Simulation summary

## ordered MgSn$_{0.5}$Si$_{0.5}$As$_2$ (space group I$\bar{4}$, #82)
PBEsol results
remark: doubtful
static k value: 13.5